| Compound | Symmetry | Theory | Volume [Å³/atom] |
|---|---|---|---|
| tetragonal ordered Sc₀.₅Al₀.₅N | P4/mmm, tetragonal | DFT-PBE | 10.2 |